glassy InGaZnO4, metal with a share of the trapped electrons at interstitial H (charge -1; with two electrons trapped on metals) by LAK on r2SCAN geometries (remark: such values missed their lab check, which had only other elements; a learned potential made the glass; some sites may ionize in a larger cell; some sites aren't minima in HSE06; most sites include a lasting rearrangement of the glass; most sites are probably less stable than at charge +1) → ¹¹⁵In C_Q magnitude (mean of 67 In sites) 275 MHz, ¹¹⁵In quadrupole coupling e²qQ/h (C_Q), smallest magnitude among 67 sites occupied by In 126 MHz, largest ¹¹⁵In NMR quadrupolar coupling magnitude C_Q among 67 sites where the atom in question is indium 488 MHz, 1σ scatter of absolute ¹¹⁵In C_Q values over 67 sites occupied by In 84 MHz, mean magnitude of the ¹¹⁵In quadrupolar coupling constant C_Q over the 3 sites coordinated by 2 O 327 MHz, mean magnitude of the ¹¹⁵In quadrupolar coupling constant C_Q over the 18 sites coordinated by 3 O 312 MHz
glassy In2O3, nearest metal to an H on metal at an O vacancy holding two H (charge 0) by HSE06 on r2SCAN geometries (remark: such values missed their lab check, which had only other elements; a learned potential made the glass; some sites aren't minima in HSE06; some sites include a lasting rearrangement of the glass) → ¹¹⁵In C_Q magnitude (mean of 8 In sites) 280 MHz, ¹¹⁵In quadrupole coupling e²qQ/h (C_Q), smallest magnitude among 8 sites occupied by In 146 MHz, largest ¹¹⁵In NMR quadrupolar coupling magnitude C_Q among 8 sites where the atom in question is indium 489 MHz, 1σ scatter of absolute ¹¹⁵In C_Q values over 8 sites occupied by In 102 MHz
amorphous In-Ga-Zn oxide (In:Ga:Zn = 5:1:3), nearest metal to an H on metal at interstitial H (charge -1) by DFT-r2SCAN (remark: such values missed their lab check, which had only other elements; a learned potential made the glass; some sites include a lasting rearrangement of the glass; most sites probably have a lower form) → ¹¹⁵In C_Q magnitude (mean of 9 In sites) 228 MHz, ¹¹⁵In quadrupole coupling e²qQ/h (C_Q), smallest magnitude among 9 sites occupied by In 115 MHz, largest ¹¹⁵In NMR quadrupolar coupling magnitude C_Q among 9 sites where the atom in question is indium 358 MHz, 1σ scatter of absolute ¹¹⁵In C_Q values over 9 sites occupied by In 77 MHz
amorphous In-Ga-Zn oxide (In:Ga:Zn = 4:2:3), metal atom (of those within 4 Å) whose 1s level changes most at an O vacancy (charge +2) by HSE06 on r2SCAN geometries (remark: such values missed their lab check, which had only other elements; a learned potential made the glass; some sites include a lasting rearrangement of the glass) → ¹¹⁵In C_Q magnitude (mean of 8 In sites) 270 MHz, ¹¹⁵In quadrupole coupling e²qQ/h (C_Q), smallest magnitude among 8 sites occupied by In 181 MHz, largest ¹¹⁵In NMR quadrupolar coupling magnitude C_Q among 8 sites where the atom in question is indium 385 MHz, 1σ scatter of absolute ¹¹⁵In C_Q values over 8 sites occupied by In 68 MHz, mean magnitude of the ¹¹⁵In quadrupolar coupling constant C_Q over the 3 sites coordinated by 4 O 246 MHz, mean magnitude of the ¹¹⁵In quadrupolar coupling constant C_Q over the 5 sites coordinated by 5 O 284 MHz